DFT results

compound & symmetry & case & method & remark & threshold defect concentration (10% decrease in lattice thermal conductivity κ$_{lat}$, 300 K) [cm^-3] & threshold defect concentration (50% decrease in lattice thermal conductivity κ$_{lat}$, 300 K) [cm^-3] \\
\hline
3C-CSi & F$\bar{4}$3m & titanium incorporated on the carbon sublattice, +2 charge state, Ti relaxes to an interstitial-like position next to the vacated site, phonon scattering by free carriers not included & HSE06 (partly with r²SCAN force constants) + T-matrix and Boltzmann transport & the same calculation in r2SCAN missed its lab check on dopants that give free carriers; the defect's scattering is probably a little low; may not be converged in the phonon mesh; from a small supercell, whose images affect the defect strongly & 2.2e+18 & 3.8e+19 \\